At the DFT-r2SCAN level, an extra Mg atom in amorphous SiOₓ with x = 1.75 (charge +1, Fermi level at mid-gap, mean over cells' lowest sites) (remark: not checked against measurements; the glass is a bond-switching model) shows a solution energy (against bulk Mg) of 1.37 eV and a solution energy (against a free Mg atom) of -0.34 eV.
According to PBEsol on HSE06 geometries, Si-site vanadium adjacent to a C vacancy in 4H-SiC (4H polytype, charge +2, spin 1/2, on the hexagonal site of C and the quasi-cubic site of Si, about Cs symmetry, nucleus: V with 3 C at 1.93 to 2.06 Å, part of the defect and with the most spin) (remark: transition-metal guests' couplings missed their lab check; the orbital term is left out, and may be large) has an isotropic ⁵¹V hyperfine coupling a of -42.0 MHz and an axial ⁵¹V hyperfine coupling b (A∥ = a + 2b) of -63.9 MHz.
At the r2SCAN+rVV10 level, a single Cr adatom on Si(111), with one Cl on each top Si atom shows a distance to the nearest Cl atom (at the easiest hop's saddle) of 2.33 Å, a height above the clean surface's outermost atom (at the easiest hop's saddle) of -0.21 Å and a magnitude of its Hirshfeld spin moment (at the easiest hop's saddle) of 4.25 μB.
According to r2SCAN+rVV10, the band of the antisymmetric C-H stretch of CH3 bonded to Si (6 modes per cell) at the reacting site before the step O-SiMe3* + HfCl4 → O-HfCl3* + SiMe3Cl (earlier: SiMe3(NMe2) binds at O-H and loses NMe2 as HNMe2) on SiO2(101) (α-cristobalite, 4.9 single silanols/nm²) (computational cell 1.6 nm² in area) (remark: such values missed their lab check in r2SCAN+rVV10) has a harmonic wavenumber of the band's lowest mode of 3089 cm-1, a harmonic wavenumber of the band's highest mode of 3098 cm-1, a harmonic wavenumber (as seen by a field normal to the surface) of 3097 cm-1 and a harmonic wavenumber (as seen by a field parallel to the surface) of 3091 cm-1.